Calculated properties

Crystal; System; Theory; d_min(N_ads-Cu_surf) [Å]
ZyALD (CpZr(NMe2)3) on clean Cu(100); molecular adsorption, coverage 0.99 nm⁻²; rev-vdW-DF2; 2.19